First-principles data

[DFT-r2SCAN] K4I2O9 (space group P63/mmc): energy above hull = 0.0 meV/atom, cohesive energy = 3.20 eV/atom, density = 3.58 g/cm³, formation energy with spin-orbit coupling = -1.087 eV/atom [expt.: K4I2O9 (phase not stated): density 3.7 g/cm³ (298 K)]
[HSE06 + SOC] orthorhombic Ca2PO3N (space group #62), hole transport: highest power factor over relaxation time (300 K) = 8.6 ×10¹⁰ W/(m K² s), highest power factor over relaxation time (600 K) = 19 ×10¹⁰ W/(m K² s), highest power factor over relaxation time (900 K) = 28 ×10¹⁰ W/(m K² s)
[r²SCAN+rVV10] tetragonal Bi2Sr3BaO (space group #107) (remark: without LO-TO splitting): highest zone-center phonon frequency = 263 cm⁻¹
[r²SCAN+rVV10 and r²SCAN] monoclinic AlGa2AsSe3 (space group #8): largest longitudinal e = 0.23 C/m², largest longitudinal d = 3.2 pC/N, largest shear d = 5.7 pC/N, size of hydrostatic d = 2.1 pC/N, largest longitudinal g = 35.1 mV m/N, largest thickness coupling k2 = 0.7 %
[DFT-r2SCAN] monoclinic PtCu2Er2Ba3O10 (space group #12), at T = 600 K: lattice thermal conductivity = 2.1 W/(m K), isotopically pure lattice thermal conductivity = 2.1 W/(m K), lattice thermal conductivity in 100 nm grains = 1.7 W/(m K), lattice thermal diffusivity = 0.76 mm²/s, isochoric heat capacity = 2.77 MJ/(m³ K), heat capacity weighted anharmonic linewidth percent of frequency = 4.9
[DFT-r2SCAN] Ba5Zn2(BO3)4F2 (space group C2/c): rms displacement at 298 K (Ba, a) = 0.092 Å, rms displacement at 298 K (Ba, b) = 0.100 Å, rms displacement at 298 K (Ba, c) = 0.097 Å, rms displacement at 298 K (Zn, a) = 0.093 Å, rms displacement at 298 K (Zn, b) = 0.096 Å, rms displacement at 298 K (Zn, c) = 0.101 Å
[HSE06 + SOC] CaFe2O4-type strontium yttrium oxide, hole transport: Seebeck coefficient at 300 K (doping 1e+18 per cm³) = 637 μV/K, Seebeck coefficient at 300 K (doping 1e+19 per cm³) = 439 μV/K, Seebeck coefficient at 300 K (doping 1e+20 per cm³) = 250 μV/K, Seebeck coefficient at 300 K (doping 1e+21 per cm³) = 101 μV/K
[r²SCAN + SOC] tetragonal BiAgCaF6 (space group #102), hole transport (remark: The holes are so heavy that they may hop rather than move in bands, which the calculation assumes): Seebeck coefficient at 300 K (doping 1e+18 per cm³) = 798 μV/K, Seebeck coefficient at 300 K (doping 1e+19 per cm³) = 600 μV/K, Seebeck coefficient at 300 K (doping 1e+20 per cm³) = 402 μV/K, Seebeck coefficient at 300 K (doping 1e+21 per cm³) = 202 μV/K
[DFT-r2SCAN] RhNbO4 (space group I41md) (remark: signs depend on the cell's orientation): piezoelectric strain coefficient (d15) = -14.3 pC/N, piezoelectric strain coefficient (d31) = -0.4 pC/N, piezoelectric strain coefficient (d33) = 2.4 pC/N
[DFT-r2SCAN] Lu3Al5O12 (space group Ia-3d): mean electronic permittivity = 3.43
[r²SCAN+rVV10 and r²SCAN] LaTeCl (space group P4/nmm): mean longitudinal polar phonon = 23 meV
[HSE06 + SOC] Bi2Cu2O2TeS (space group P4mm), holes: Seebeck coefficient at 900 K (doping 1e+18 per cm³) = 23 μV/K, Seebeck coefficient at 900 K (doping 1e+19 per cm³) = 76 μV/K, Seebeck coefficient at 900 K (doping 1e+20 per cm³) = 259 μV/K, Seebeck coefficient at 900 K (doping 1e+21 per cm³) = 124 μV/K